Calculated properties

1. β-phase Si3N4 (0001) surface with areal densities of 6.0 NH2/nm² and 6.0 NH/nm², band of the bend of NH bonded to two Si (the lower in wavenumber of 2 such; one mode per cell) at the reacting site after the step N-H* + SiMe2(NMe2)2 → N-SiMe(NMe2)2* + CH4, 1.5 nm² supercell: DFT-PBEsol (remark: not checked against measurements; the product may have lower forms) infrared intensity (per cell, field normal to the surface) 61 km/mol
2. H-passivated Si(100)-2×1 surface made up of H–Si–Si–H dimers, band of the umbrella of CH3 bonded to N (3 modes per cell) at the reacting site after the step Si-H* + Hf(NEtMe)4 → Si-Hf(NEtMe)3* + HNEtMe, 1.2 nm² supercell: DFT-PBEsol (remark: not checked against measurements; the product may have lower forms; rough, from few k-points) infrared intensity (per cell, summed over both in-plane directions) 42 km/mol
3. SiO2(101) (α-cristobalite, 4.9 single silanols/nm²), band of the bend of OH bonded to Si (mixed with the Si-O stretch of OH bonded to Si; motion of the slab's own bonds; the higher in wavenumber of 2 such; 4 modes per cell) at the reacting site before the step O-H* + SiPh(OMe)3 → O-SiPh(OMe)2* + MeOH, 1.6 nm² supercell: DFT-PBEsol (remark: not checked against measurements) infrared intensity (per cell, field normal to the surface) 82 km/mol
4. hydroxylated α-Al2O3(0001), with 15.3 bridging OH per nm², band of the Mo-O stretch of O bonded to Al and Mo (one mode per cell) at the reacting site after the step O-H* + MoF6 → O-MoF5* + HF, 1.4 nm² cell: DFT-PBEsol (remark: not checked against measurements; the product may have lower forms) infrared intensity (per cell, field normal to the surface) 160 km/mol